Computed values

| crystal | space group | case | functional | result |
|---|---|---|---|---|
| MoOF | P3m1, no. 156 | - | r²SCAN+U+rVV10 and HSE06 | maximum TSM electromechanical coupling k² 2.1 %; maximum effective transverse piezoelectric coefficient e31,f 0.29 C/m2; highest figure of merit for piezoelectric energy harvesting 0.98 GPa |
| cubic yttrium oxyfluoride | F-43m, no. 216 | positive charge carriers (holes) | HSE06+SOC | S at carrier concentration 1e+18 cm⁻³ and T = 600 K 959 μV K⁻¹; S at carrier concentration 1e+19 cm⁻³ and T = 600 K 760 μV K⁻¹; S at carrier concentration 1e+20 cm⁻³ and T = 600 K 562 μV K⁻¹; S at carrier concentration 1e+21 cm⁻³ and T = 600 K 365 μV K⁻¹ |
| CsCa(N3)3·H2O | P-1, no. 2 | - | r2SCAN | F_vib including zero-point energy at 50 K 127 meV atom⁻¹; F_vib including zero-point energy at 100 K 124 meV atom⁻¹; F_vib including zero-point energy at 200 K 111 meV atom⁻¹; F_vib including zero-point energy at 298 K 91 meV atom⁻¹; F_vib including zero-point energy at 600 K -1 meV atom⁻¹; F_vib including zero-point energy at 1000 K -171 meV atom⁻¹ |
| BaCu2GeS4 | P3121, no. 152 | - | r2SCAN | F_vib including zero-point energy at 50 K 34 meV atom⁻¹; F_vib including zero-point energy at 100 K 30 meV atom⁻¹; F_vib including zero-point energy at 200 K 12 meV atom⁻¹; F_vib including zero-point energy at 298 K -17 meV atom⁻¹; F_vib including zero-point energy at 600 K -148 meV atom⁻¹; F_vib including zero-point energy at 1000 K -381 meV atom⁻¹ |